First-principles data

## Ca1 Mo1 N2 (P6_3/mmc, no. 194)
HSE06 results
computed lowest direct bandgap: 1.73 eV
computed Eg^SOC: 0.47 eV

## Ca1 Cr1 Np1 O6 (C2/c, no. 15)
HSE06 results
computed lowest direct bandgap: 2.55 eV